wurtzite GaN (space group P63mc), interstitial Ir, charge -1 by r2SCAN (remark: such values missed their lab check, which had only other elements) -> initial-state Ga 2p core-level binding energy shift relative to the pristine crystal for an atom 2.2 Å from the defect center -0.03 eV, initial-state Ga 2p core-level shift (CLS) in binding energy vs. pristine bulk, mean over 2 atoms 2.4 Å from the defect centre -0.62 eV, initial-state Ga 2p core-level shift (CLS) in binding energy vs. pristine bulk, mean over 2 atoms 2.5 Å from the defect centre -0.73 eV, initial-state Ga 2p core-level binding energy shift relative to the pristine crystal for an atom 3.0 Å from the defect center -0.50 eV, initial-state Ga 2p core-level shift (CLS) in binding energy vs. pristine bulk, mean over 2 atoms 3.6 Å from the defect centre -0.58 eV
β-Ga2O3 (space group C2/m), Al on Ga's site next to Sn on Ga's site, charge +1, on the Ga site with 6 O at 1.94 to 2.07 Å by r2SCAN (remark: such values missed their lab check, which had only other elements) -> initial-state Ga 2p core-level binding energy shift relative to the pristine crystal for an atom 2.7 Å from the defect center 0.48 eV, initial-state Ga 2p core-level binding energy shift relative to the pristine crystal for an atom 4.0 Å from the defect center 0.28 eV, initial-state Ga 2p core-level binding energy shift relative to the pristine crystal for an atom 4.2 Å from the defect center 0.46 eV, initial-state Ga 2p core-level binding energy shift relative to the pristine crystal for an atom 4.5 Å from the defect center 0.26 eV, initial-state Ga 2p core-level binding energy shift relative to the pristine crystal for an atom 4.7 Å from the defect center 0.45 eV